DFT results

DSH run on NaBaAgSnS4 in I-4 finished: calculated minimum direct band gap = 3.175 eV
DFT-PBEsol run on Cu3Ag5 in I4mm finished: calculated bandgap energy = 0.0 eV
DFT-PBEsol run on Al4FeMnMo6C4 in Cm, uniaxial strain ∥ [010]: +1.6% finished: net spin moment = 0.1 μ_B/atom
DFT-PBEsol run on NbBaP2O8 in P-3m1 (remark: doubtful: a missing or small moment may come from starting with too little spin, or none) finished: calculated bandgap energy = 0.0 eV